Relaxed structures from a DFT study of the reaction Zr-O-H* + SiH3(NiPr2) → Zr-O-SiH3* + HNiPr2 (next cycle's ligand exchange; following O-H* + ZrCl4 → O-ZrCl3* + HCl and then O-ZrCl3* + H2O → O-ZrCl2(OH)* + HCl and then O-ZrCl2(OH)* + H2O → O-ZrCl(OH)2* + HCl and then O-ZrCl(OH)2* + H2O → O-Zr(OH)3* + HCl; the grafted Zr is bonded to one O and one OH of the surface) on α-cristobalite SiO2(101) with 4.9 single silanols per nm²

They can include metastable forms, forms that only their symmetry keeps from distorting, and reference structures, such as a clean host or a free molecule. Many lattices were held, and may come from another functional. Learned potentials proposed many of the starting structures, and made any amorphous part.

A slab (20 H, 67 O, 33 Si and 1 Zr atoms), relaxed in r2SCAN+rVV10 with the first 40 atoms held:
121
Lattice="12.8567 0 0 -2.0524 12.6918 0 0 0 27.5" pbc="T T F"
H 7.08 2.814 6
H 3.353 5.987 6
H -0.375 9.16 6
H 8.755 12.333 6
H 1.73 0.184 6.474
H 10.859 3.357 6.474
H 7.132 6.53 6.474
H 3.405 9.703 6.474
O 5.86 1.102 7.332
O 2.133 4.275 7.332
O 11.262 7.448 7.332
O 7.535 10.621 7.332
Si 6.589 2.542 7.355
Si 2.862 5.715 7.355
Si -0.866 8.888 7.355
Si 8.264 12.061 7.355
Si 2.254 0.294 7.843
O 9.266 0.518 7.774
Si 11.383 3.467 7.843
O 5.539 3.691 7.774
Si 7.656 6.64 7.843
O 1.812 6.864 7.774
Si 3.929 9.813 7.843
O 10.942 10.037 7.774
O 0 2.816 7.898
O 9.129 5.989 7.898
O 5.402 9.162 7.898
O 1.675 12.335 7.898
Si 5.232 0.017 8.345
O 2.383 1.84 8.29
Si 1.505 3.19 8.345
O 11.512 5.013 8.29
Si 10.634 6.363 8.345
O 7.785 8.186 8.29
Si 6.907 9.536 8.345
O 4.058 11.358 8.29
O 7.806 2.577 8.414
O 4.078 5.75 8.414
O 0.351 8.923 8.414
O 9.48 12.096 8.414
Si 9.107 1.722 8.85
Si 1.652 8.064 8.848
O 10.41 2.676 8.868
Si 5.376 4.894 8.852
O 6.681 5.847 8.866
O 2.952 9.024 8.866
Si 10.779 11.236 8.855
O -0.774 12.191 8.866
O 5.25 0.658 9.828
O 1.515 3.826 9.83
O 10.671 6.998 9.826
O 6.928 10.172 9.828
O 5.163 4.328 10.349
O 1.477 7.452 10.33
O 10.572 10.65 10.347
O 8.919 1.156 10.352
O 1.733 11.709 11.249
Si 4.575 0.427 11.272
O 0.122 2.161 11.293
Si 0.882 3.593 11.296
O 9.206 5.362 11.271
Si 10.022 6.762 11.279
O 5.504 8.501 11.282
Si 6.291 9.911 11.28
O 3.595 1.645 11.643
O -0.139 4.796 11.648
O 9.008 7.981 11.599
O 5.265 11.117 11.631
Si 9.441 1.368 11.871
Si 5.694 4.518 11.867
Si 1.978 7.681 11.852
Si 11.091 10.841 11.872
O 7.16 3.864 12.026
O 10.898 0.724 12.089
O 3.443 7.051 12.108
O -0.297 10.196 12.056
O 2.12 9.258 12.171
O -1.634 12.404 12.247
O 9.542 2.923 12.282
O 5.844 6.079 12.268
Si 1.239 10.605 12.334
O 5.76 0.42 12.389
Si 12.442 1.092 12.392
O 2.061 3.623 12.401
Si 8.682 4.287 12.368
O 11.177 6.761 12.405
Si 4.982 7.44 12.403
O 7.457 9.957 12.398
Si 5.059 12.304 12.698
O 8.388 0.574 12.822
Si 3.377 2.776 12.795
Si -0.333 5.938 12.792
O 0.925 6.953 12.829
Si 8.78 9.086 12.762
O 4.667 3.753 12.852
O 10.061 10.066 12.855
O 1.504 11.195 13.809
O 12.572 1.703 13.887
O 8.898 4.871 13.869
O 5.288 8.051 13.874
H 8.76 5.812 14.034
H 0.603 1.889 14.219
O 3.048 2.117 14.234
O 8.506 8.333 14.181
O 4.745 11.62 14.183
O -0.452 5.312 14.276
H 11.666 4.72 14.447
H 7.564 8.249 14.39
H 4.651 8.586 14.404
H 5.295 10.871 14.454
H 3.716 1.584 14.704
H 6.766 2.266 14.672
Zr 2.684 11.337 15.363
O 3.851 9.657 15.539
O 5.052 0.61 15.613
Si 6.225 1.716 15.938
H 3.609 9.05 16.247
H 7.325 1.068 16.697
H 5.652 2.818 16.747
O 1.582 10.941 16.876
H 0.944 10.935 17.586
